[r2SCAN+rVV10] LiSrSb (space group Pnma, orthorhombic): mass density = 4.41 g/cm^3, E_hull (compound itself excluded from the hull) = -86 meV atom⁻¹, energy of cohesion = 3.26 eV/atom
[r²SCAN] Zr₅NiSb₃ (space group P6₃/mcm, hexagonal): mass density = 7.86 g/cm^3, energy of cohesion = 5.32 eV/atom, DOS(E_F) = 0.68 per eV per atom
[r²SCAN] TaNb₂ReOs₂ (space group P3̄m1, trigonal): mass density = 16.11 g/cm^3, E_hull (compound itself excluded from the hull) = 41 meV atom⁻¹, energy of cohesion = 7.73 eV/atom, DOS(E_F) = 0.73 per eV per atom
[r²SCAN] RbRuF₆ (space group R3̄, rhombohedral): mass density = 3.98 g/cm^3, energy of cohesion = 3.94 eV/atom
[r2SCAN+rVV10] Lu₂BeSe₄ (space group Fd3̄m, cubic): mass density = 6.82 g/cm^3, E_hull (compound itself excluded from the hull) = 97 meV atom⁻¹, energy of cohesion = 5.08 eV/atom
[r²SCAN] TlRhTe₂ (space group R3̄m, rhombohedral), no spin: mass density = 8.65 g/cm^3, energy of cohesion = 3.38 eV/atom, DOS(E_F) = 0.541 per eV per atom
[PBE] CsPtUNSe (space group P4/nmm, tetragonal): mass density = 9.06 g/cm^3, E_hull (compound itself excluded from the hull) = 158 meV atom⁻¹, energy of cohesion = 5.03 eV/atom, DOS(E_F) = 1.22 per eV per atom
[r²SCAN] LaEuY₃N₅ (space group R3m, rhombohedral): mass density = 6.65 g/cm^3, E_hull (compound itself excluded from the hull) = 34 meV atom⁻¹, energy of cohesion = 5.91 eV/atom, DOS(E_F) = 0.31 per eV per atom